{"compound": "Sr4Zr3O10", "space_group": "I4/mmm", "method": "DFT (PBEsol)", "electron effective mass m* [m₀]": 0.51}
{"compound": "HfZrPtS3Se3", "space_group": "Cm, no. 8", "method": "r2SCAN+D3(BJ)", "electron effective mass m* [m₀]": 0.86}
{"compound": "LuAlO3", "space_group": "R3m", "system": "on the lattice of BiAlO3", "method": "DFT (r2SCAN)", "electron effective mass m* [m₀]": 0.40}
{"compound": "delafossite ScCuO2", "space_group": "R-3m, no. 166", "system": "+3% biaxial strain in the (11-20) plane", "method": "TASK", "remark": "doubtful", "electron effective mass m* [m₀]": 0.75}
{"compound": "Li2MgCdAs2", "space_group": "P-4m2", "method": "DFT (PBEsol)", "electron effective mass m* [m₀]": 0.08}
{"compound": "CaTiIrAl", "space_group": "F-43m", "method": "hybrid DFT (HSE06)", "electron effective mass m* [m₀]": 1.02}
{"compound": "Rb2CaMgSb2", "space_group": "P-4m2, no. 115", "system": "+1% uniaxial strain along [001], other dimensions held", "method": "DFT (PBEsol)", "electron effective mass m* [m₀]": 0.16}
{"compound": "Ag2SiS3", "space_group": "P21/c, no. 14", "system": "+1% uniaxial strain along [010]", "method": "DFT (PBEsol)", "electron effective mass m* [m₀]": 0.23}
{"compound": "C12H8AuN5O3", "space_group": "C2, no. 5", "system": "-0.75% biaxial strain in the (001) plane", "method": "r2SCAN+D4+SOC", "electron effective mass m* [m₀]": 3.58}
{"compound": "CsHg2GaTe4", "space_group": "I222", "method": "DFT (PBEsol)", "electron effective mass m* [m₀]": 0.21}
{"compound": "CdPbMg2O4", "space_group": "Pmm2, no. 25", "method": "DFT-LDA", "electron effective mass m* [m₀]": 0.48}
{"compound": "K5AgO2Se", "space_group": "P4/mmm, no. 123", "system": "+2% uniaxial strain along [001], other dimensions held", "method": "r2SCAN+rVV10", "remark": "doubtful", "electron effective mass m* [m₀]": 1.15}
{"compound": "Al6Se5S", "space_group": "P3m1", "system": "+3% biaxial strain in the (0001) plane", "method": "HSE06+D3", "electron effective mass m* [m₀]": 0.47}
{"compound": "GaS", "space_group": "Cmcm, no. 63", "method": "r2SCAN+D3(BJ)", "remark": "doubtful", "electron effective mass m* [m₀]": 0.55}
{"compound": "LuGa2Al4P7", "space_group": "Imm2, no. 44", "system": "at 1 GPa", "method": "DFT (PBEsol)", "electron effective mass m* [m₀]": 2.12}
{"compound": "ordered Ga0.4Al0.6N", "space_group": "Imm2, no. 44", "method": "DFT (PBEsol)", "electron effective mass m* [m₀]": 0.25}
{"compound": "Ga2Al3BAs6", "space_group": "Cm, no. 8", "system": "+2.4% biaxial strain in the (010) plane, other dimensions held", "method": "DFT (PBEsol)", "electron effective mass m* [m₀]": 0.11}
{"compound": "BiSe2", "space_group": "P-1, no. 2", "system": "at 1 GPa", "method": "GAM", "electron effective mass m* [m₀]": 0.14}
{"compound": "ordered Ga2CS0.5Se0.5", "space_group": "I-4, no. 82", "system": "on the lattice of Al4C2SSe", "method": "hybrid DFT (HSE06)", "electron effective mass m* [m₀]": 0.31}
{"compound": "Cd5HgS3Te3", "space_group": "Cm", "method": "AM05+U", "remark": "doubtful: the gap is so narrow that the bands may be inverted", "electron effective mass m* [m₀]": 0.05}
{"compound": "C10H8Br2F2N2Pd", "space_group": "P-1, no. 2", "method": "HISS+SOC", "remark": "doubtful", "electron effective mass m* [m₀]": 1.83}
{"compound": "Se3Te2", "space_group": "Cc, no. 9", "system": "+3.6% biaxial strain in the (001) plane, other dimensions held", "method": "MGGAC", "electron effective mass m* [m₀]": 0.58}
{"compound": "BaAl2ZrO6", "space_group": "R32, no. 155", "method": "DFT (PBEsol)", "electron effective mass m* [m₀]": 1.10}
{"compound": "MgScInSiO6", "space_group": "R3", "method": "AM05", "electron effective mass m* [m₀]": 0.42}
{"compound": "C7H3F2As", "space_group": "P21/m", "method": "TASK", "electron effective mass m* [m₀]": 3.90}
{"compound": "InO", "space_group": "P41212, no. 92", "method": "GLLB-SC", "electron effective mass m* [m₀]": 0.66}
{"compound": "CH7Al3O", "space_group": "P-1, no. 2", "system": "on the lattice of CH7Ga3O", "method": "MGGAC", "electron effective mass m* [m₀]": 1.57}
{"compound": "PbRuO3", "space_group": "P21/m", "system": "at 2 GPa", "method": "HSE06+D3", "remark": "doubtful", "electron effective mass m* [m₀]": 1.25}
{"compound": "NaSrTiNbO6", "space_group": "F-43m, no. 216", "method": "DFT (PBEsol)", "electron effective mass m* [m₀]": 0.46}
{"compound": "Sc2LiAgS4", "space_group": "Ima2, no. 46", "system": "on the lattice of Sc2LiAgSe4", "method": "hybrid DFT (HSE06)", "electron effective mass m* [m₀]": 0.73}
{"compound": "CdGa2SnAs4", "space_group": "I-42m, no. 121", "method": "DFT (r2SCAN)", "remark": "doubtful: the gap is so narrow that the bands may be inverted", "electron effective mass m* [m₀]": 0.02}
{"compound": "In3Ga4P6As", "space_group": "Cm, no. 8", "method": "DFT (r2SCAN)", "electron effective mass m* [m₀]": 0.09}